Calculated properties

Within TM, tetragonal Cl2 F2 In1 K1 [P4/mmm] is found to have an E<sub>form</sub> of -2.15 eV atom⁻¹.

Within r²SCAN, hexagonal Se1 Ti2 [P6<sub>3</sub>/mmc] is found to have a lowest optical phonon frequency at Γ (imaginary shown as negative) of 99.29 cm^-1.

tetragonal Co1 Mo1 Nb2 [P4/mmm] was studied in DFT-LDA (remark: doubtful: it includes the strain energy of another functional's geometry), where its E<sub>form</sub> equals -0.05 eV atom⁻¹.

Within DFT-LDA, tetragonal Hf2 Sb3 Sn1 [P-4m2] is found to have a mean atomic volume of 22.8 Å³/atom.

monoclinic Ag2 Au3 [C2/m] was studied in r²SCAN+rVV10, where its electronic DOS in a window of about ±0.2 eV centered on the Fermi energy equals 0.247 states/eV per atom.

Within DFT-LDA, NiAs-type aluminium arsenide [P6<sub>3</sub>/mmc] is found to have an electronic DOS in a window of about ±0.2 eV centered on the Fermi energy of 0.203 states/eV per atom and a mean Fermi speed of 6.686 10⁵ m/s.

orthorhombic ordered Cs<sub>0.5</sub>Rb<sub>0.5</sub>S [Pmc2<sub>1</sub>] was studied in DFT-LDA, where its calculated minimum direct band gap equals 1.650 eV.

Within GAM, orthorhombic Ag5 Li1 [Pmmm] (on the lattice of Ag5Cu) is found to have an electronic DOS in a window of about ±0.2 eV centered on the Fermi energy of 0.294 states/eV per atom.

gamma-elemental nitrogen (at 3 GPa) was studied in HSE06+D3, where its c-axis lattice parameter equals 4.824 angstrom, its mass density equals 1.492 g/cm³ and its mean nearest-neighbour distance equals 1.101 angstrom. In the lab, N2 (solid) at ambient pressure shows a density of 1 g/cm³.

Within r²SCAN+D3(BJ), orthorhombic ordered Zr<sub>3</sub>Mo<sub>0.5</sub>W<sub>1.5</sub> [Amm2] is found to have an electronic DOS in a window of about ±0.2 eV centered on the Fermi energy of 1.379 states/eV per atom.

Within GGA-PBEsol, tetragonal Cu1 Ge2 Ta1 [P4/mmm] (remark: without LO-TO splitting) is found to have a maximum zone-center phonon frequency (no LO-TO splitting) of 233 cm^-1.

Within GGA-PBEsol, monoclinic Mg1 S1 Se1 Te2 Zn3 [Pm] is found to have a mean atomic volume of 25.3 Å³/atom.

Within GGA-PBEsol, orthorhombic Au1 Ca1 Cu1 Sr1 [Amm2] is found to have a lowest optical phonon frequency at Γ (imaginary shown as negative) of 88.22 cm^-1, a dimensionless electron–phonon coupling λ<sub>el</sub>-ph of 0.251 and an electronic mean free path at T = 300 K of 11.72 nm.

Within SCAN, cubic Co2 Ge1 Ti1 [Fm-3m] (-1% biaxial strain in the (110) plane) is found to have an electronic DOS in a window of about ±0.2 eV centered on the Fermi energy of 0.202 states/eV per atom, a mean Fermi speed of 4.428 10⁵ m/s, a spin polarization near the Fermi level of 99.99 % and a max. atomic spin moment m<sub>s</sub> of 1.174 Bohr magnetons.

Within GGA-PBEsol, orthorhombic titania [Pmn2<sub>1</sub>] (on the lattice of HfO2) is found to have a ⟨ε<sub>∞</sub>⟩ of 8.136 and a mean long-wavelength refractive index of 2.852. Measurements on unstrained TiO2 (anatase, I41/amd) find a refractive index of 2.55 (powder). Measurements on unstrained TiO2 (rutile, P42/mnm) find an electronic permittivity of 7.33 (low temperature).

hexagonal chromium monosulfide [P6<sub>3</sub>/mmc] was studied in r²SCAN (remark: not the ground state), where its magnetization M equals 1.99 μ_B/atom.